Sn_1 on Ru(0001) / r2SCAN+rVV10 (remark: the program warned about an electronic state) / dTS(ad–Ru), shortest, lowest-barrier hop: 2.64 Å / height above the topmost atom of the clean surface at the saddle point of the lowest-barrier hop: 2.23 Å / q_Bader(TS), lowest-barrier hop: 0.37 e / magnitude of the adatom's Hirshfeld magnetic moment (spin only) at the easiest hop's transition state: 0.00 μB
a single Ag adatom on bare RuAl(110) / rev-vdW-DF2 / shortest distance to an Ru atom at the most stable adsorption site: 2.70 Å / perpendicular height over the clean surface's highest atom, in the most favorable site: 2.21 Å / q_Bader at the most stable adsorption site: -0.11 e / Hirshfeld spin moment (absolute value) of the adsorbed atom at its global-minimum adsorption site: 0.00 μB